First-principles data

low-density amorphous InGaZnO4 (4.75 g/cm³), O atom (neighbours In at 2.04 Å (which has 4 O), In at 2.13 Å (5 O), In at 2.18 Å (6 O); 3.41 Å from the defect) at an O vacancy (charge +1; the missing O was bonded to 3 In; nearest metals In at 2.1 Å, In at 2.3 Å, In at 2.5 Å, Ga at 3.2 Å and Zn at 3.6 Å) by LAK on r2SCAN geometries (remark: a learned potential made the glass; it may ionize in a larger cell; this form is never the stable one in HSE06) → s-orbital spin population in the atom's PAW sphere 0.006 electrons, p-projected spin density integrated over the atomic PAW sphere 0.025 electrons